{"formula": "InAlSTe", "sg": "Pm", "case": "+0.5% biaxial strain in the (001) plane", "xc": "DFT (PBEsol)", "longest distance from Al to its first shell of neighbours [Å]": 2.716, "strain normal to the (001) plane [%]": -0.226}
{"formula": "In5PBi2Sb2", "sg": "R3m", "xc": "DFT-LDA", "lowest optical phonon at the zone centre (negative if imaginary) [cm⁻¹]": 20.53}
{"formula": "L12 Pt₃Sn", "sg": "Pm-3m", "case": "+2% biaxial strain in the (001) plane", "xc": "DFT (PBEsol)", "lowest optical phonon at the zone centre (negative if imaginary) [cm⁻¹]": 73.46}
{"formula": "In₂Al₃As₃P₂", "sg": "Imm2", "case": "at 8 GPa", "xc": "DFT (r2SCAN)", "volume [Å³/atom]": 21.9}
{"formula": "Pd7Cu", "sg": "Fm-3m", "xc": "DFT (PBEsol)", "phonon-limited resistivity at 300 K [μΩ cm]": 8.2}
{"formula": "Ga2SSe2", "sg": "Cc", "xc": "DFT (PBEsol)", "hole mass (harmonic mean over directions) [m_e]": 0.455, "shear modulus (Hill average) [GPa]": 22.42, "Young's modulus (Hill average) [GPa]": 54.63, "Poisson's ratio (Hill average)": 0.218, "longitudinal speed of sound in a polycrystal [km/s]": 3.662}
{"formula": "Ta₂VMnCo₂", "sg": "C2/m", "xc": "DFT (PBEsol)", "bulk modulus [GPa]": 249}
{"formula": "MgCd₂WO₆", "sg": "R3", "xc": "hybrid DFT (HSE06)", "energy of formation [eV/atom]": -1.87}